Simulation summary

| Crystal | Case | Functional | Remark | Elastic constant C11 [GPa] | Elastic constant C22 [GPa] | Elastic constant C33 [GPa] | Elastic constant C23 [GPa] | Elastic constant C13 [GPa] | Elastic constant C12 [GPa] |
|---|---|---|---|---|---|---|---|---|---|
| HfO₂ in the polar orthorhombic Pca2_1 structure with Mg replacing 3.12% of the cations and O vacancies on 1.56% (compensating) and 1.56% (uncompensated) of the O sites | no applied stress, random alloy modelled by one Hf₃₁MgO₆₂ SQS, single-domain, axis convention: 1 the longest axis, 3 parallel to P on the fluorite-referenced branch | PBEsol | not checked against measurements | 370 | 377 | 375 | 127 | 115 | 146 |
| polar orthorhombic (Pca21) HfO2 with Sr on 3.12% of the cation sites and Ta on 6.25% of the cation sites | stress-free, one quasi-random Hf29Ta2SrO64 cell, single domain, axis 1 the long one and 3 along the polarization as counted from fluorite | HSE06 | not checked against measurements | 356 | 408 | 397 | 131 | 101 | 137 |